First-principles data

1. CGeSi2 (space group Cmm2, orthorhombic), +2% uniaxial strain along [001]: MACE-MPA-0 (machine-learned potential) energy relative to the unstrained cell 0.913 meV/atom, uniaxial stress, positive in tension 0.978 GPa
2. Cd2N4NbW (space group P-6m2, hexagonal), at 10 GPa: DFT (LDA) volume 10.8 Å³ per atom